Simulation summary

B6PN5 in P31m, No. 157 by LDA (remark: doubtful: it includes the strain energy of another functional's geometry) => energy of mixing from BN and BP in the P63mc structure 315.8 meV/atom